We ran PET-OMAD-S (machine-learned potential) on ordered TiSi₀.₇₅Ge₀.₂₅ (Cmmm) and found that its average volume per atom is 14.5 Å³/atom.